Simulation summary

aminated monoclinic HfO2(001), with 3.8 bridging NH2 and 3.8 bridging OH per nm², band of the Hf-Cl stretch of Cl bonded to Hf (the lower in wavenumber of 2 such; one mode per cell) at the reacting site after the step N-H* + HfCl4 → N-HfCl3* + HCl, 1.1 nm² cell by rev-vdW-DF2 (remark: such values missed their lab check in r2SCAN+rVV10; the product may have lower forms; less sure, as it couples to atoms that were held) => harmonic wavenumber 315 cm-1
Si0.5Ge0.5(100) with every dimer's Si capped by OH and its Ge by H, the OH groups on alternate sides of the row, band of the umbrella of CH3 bonded to N (6 modes per cell) at the reacting site after the step O-H* + Hf(NMe2)4 → O-Hf(NMe2)3* + HNMe2, cell covering 1.2 square nanometres by rev-vdW-DF2 (remark: one random arrangement of the alloy; the product may have lower forms) => harmonic wavenumber (intensity-weighted mean) 1410 cm-1
ordered Hf0.5Zr0.5O2 [Pc], N dopant on an O site paired with a La dopant on a Zr site, polar orthorhombic phase, Hf and Zr in alternate (001) planes, charge 0, at a 3-fold site of O, C1 symmetry, local vibrational mode: the only one, mainly a stretch of O-N by r²SCAN (remark: its lab check passed, but had no case like this; may lie within the host's longitudinal optical band) => harmonic wavenumber 799 cm-1
NH2/NH-terminated β-Si3N4(0001) (6.0 NH2 nm⁻², 6.0 NH nm⁻²), band of the rock of NH2 bonded to Si (4 modes per cell) at the reacting site after the step Mo(CO)6 → Mo(CO)5* + CO, cell covering 1.5 square nanometres by GGA-PBEsol (remark: such values missed their lab check in r2SCAN+rVV10; the product may have lower forms) => harmonic wavenumber (intensity-weighted mean) 851 cm-1
amorphous InGaZnO4 with 6.9 OH per nm², band of the rock of CH3 bonded to C (mixed with the C-C stretch of CH3 bonded to C; the 3rd highest in wavenumber of 3 such; 2 modes per cell) at the reacting site after the step O-AlMe(OiPr)* + H2O → O-Al(OH)(OiPr)* + CH4 (earlier: AlMe2(OiPr) monomer binds at O-H and loses Me as CH4), 1.2 nm² cell by rev-vdW-DF2 (remark: such values missed their lab check in r2SCAN+rVV10; one small patch, and a learned potential made the glass; the product may have lower forms) => harmonic wavenumber (intensity-weighted mean) 910 cm-1
rhombohedral LaAlO3 [R-3c], Sr on La's site next to interstitial H, charge 0, C1 symmetry, local vibrational mode: the 2nd highest of 3, a bend or wag of H across its bond to O by RPBE at r²SCAN's lattice => harmonic wavenumber 1123 cm-1
clean Rh(111) surface, band of the rock of CH3 bonded to C (mixed with the twist of CH2 bonded to C and two Rh; the 3rd highest in wavenumber of 3 such; one mode per cell) at the reacting site before the step Et* + H* → C2H6 (earlier: C2H6 dissociates at a bond to H), cell covering 1.0 square nanometres by rev-vdW-DF2 (remark: such values missed their lab check in r2SCAN+rVV10) => harmonic wavenumber 856 cm-1
otherwise bare Si(001)(2×1) capped by a single Ge layer, loss peak (mostly the symmetric Si-H stretch of SiH2 bonded to two Ge) in the infrared difference spectrum (after less before, reacting groups only, field normal to the surface, 20 cm-1 line width) of the step SiH2* → SiH* + H* (bridging neighbouring atoms of two dimers in one row (Ge and Ge)), cell covering 2.4 square nanometres by r²SCAN+rVV10 (remark: the product may have lower forms) => harmonic wavenumber 2154 cm-1
α-cristobalite SiO2(101) slab bearing 4.9 single silanols (≡Si-OH) per square nanometer of surface, band of the torsion of OH bonded to Si (mixed with the symmetric N-C stretch of CH3 bonded to N; rock of CH3 bonded to N; one mode per cell) at the reacting site after the step O-H* + SiMe2(NMe2)2 → O-SiMe(NMe2)2* + CH4, cell covering 1.6 square nanometres by r²SCAN+rVV10 (remark: such values missed their lab check in r2SCAN+rVV10; the product may have lower forms) => harmonic wavenumber 1007 cm-1
bare InAs(110), band of the rock of CH3 bonded to N (the higher in wavenumber of 2 such; one mode per cell) at the reacting site after the step SiMe3(NMe2) → SiMe3* + NMe2*, cell covering 1.6 square nanometres by GGA-PBEsol (remark: the product may have lower forms) => harmonic wavenumber 1194 cm-1
Mo(110), with half a layer of O in threefold hollows (2×1), gain peak (mostly the rock of CH3 bonded to N) in the infrared difference spectrum (after less before, reacting groups only, field normal to the surface, 20 cm-1 line width) of the step SiMe3(NMe2) → SiMe3* + NMe2*, 1.1 nm² cell by r²SCAN+rVV10 (remark: such values missed their lab check in r2SCAN+rVV10; the product may have lower forms) => harmonic wavenumber 1209 cm-1
2H-WSe2, Re dopant on a W site paired with a P dopant on a Se site, 2H polytype, at the measured lattice, charge 0, Cs symmetry, local vibrational mode: the highest of 3 by RPBE => harmonic wavenumber 376 cm-1
cubic GaP, P-on-Ga antisite defect, charge 0, C3v symmetry, local vibrational mode: the 2nd highest of 3, mostly of atoms other than the defect's P, 2-fold degenerate, in a phonon gap by RPBE at r²SCAN's lattice (remark: its lab check passed, but had no case like this) => harmonic wavenumber (64-site cell, one k-point) 309 cm-1
hexagonal GaN, Si dopant on a Ga site paired with a Sc dopant on a Ga site, charge +1, C1 symmetry, local vibrational mode: the 6th highest of 7, in a phonon gap by r²SCAN (remark: its lab check passed, but had no case like this) => harmonic wavenumber 396 cm-1, harmonic wavenumber (³⁰Si in place of ²⁸Si at the defect's Si) 391 cm-1
2H-WS2, H interstitial paired with the W vacancy, 2H polytype, at the measured lattice, charge -1, Cs symmetry, local vibrational mode: the highest of 3, mainly a stretch of S-H by HSE (remark: the ground state's spin is unsure) => harmonic wavenumber 2605 cm-1
clean Ir(111) surface, band of the C-C stretch of CH bonded to two C and Ir (mixed with the bend of CH bonded to two C and Ir; the highest in wavenumber of 3 such; one mode per cell) at the reacting site after the step RuCp2 → Ru(C5H5)* + C5H5*, cell covering 1.0 square nanometres by GGA-PBEsol (remark: such values missed their lab check in r2SCAN+rVV10; the product may have lower forms) => harmonic wavenumber 1280 cm-1